Calculated properties

## Hf2CN (P4/nmm), periodic 4/4 multilayer
PBE results
remark: doubtful: the k-mesh, or the interpolation on it, may be too coarse
D(E) averaged from about 0.4 eV below to about 0.4 eV above EF: 0.195 states/eV per atom